First-principles data

crystal & symmetry & functional & result \\
\hline
tetragonal Pt6MnCr & P4/mmm & r2SCAN + SOC & Cr orbital moment for magnetization along the c axis 0.096 μ_B; Mn orbital moment for magnetization along the c axis 0.032 μ_B; m_orb(Cr) for M ∥ [110] 0.112 μ_B; m_orb(Mn) for M ∥ [110] 0.032 μ_B \\
rhombohedral Fe3MnTa2 & R-3m & r2SCAN + SOC & Ta orbital moment for magnetization along the c axis -0.015 μ_B; Mn orbital moment for magnetization along the c axis 0.006 μ_B; orbital moment per Ta atom (M ∥ a) -0.013 μ_B; orbital moment per Mn atom (M ∥ a) -0.004 μ_B \\
monoclinic Cu5Mn & C2/m & r2SCAN + SOC & local orbital moment on Mn with [1 0 0.40] as the spin quantisation axis 0.011 μ_B; Mn orbital magnetic moment (spin quantization axis along b) 0.012 μ_B \\
monoclinic AuPd2Fe2 & C2/m & r2SCAN + SOC & local orbital moment on Fe with [1 0 0.44] as the spin quantisation axis 0.051 μ_B; local orbital moment on Pd with [1 0 0.44] as the spin quantisation axis 0.030 μ_B; local orbital moment on Au with [1 0 0.44] as the spin quantisation axis 0.031 μ_B; Fe orbital magnetic moment (spin quantization axis along b) 0.046 μ_B; Pd orbital magnetic moment (spin quantization axis along b) 0.029 μ_B \\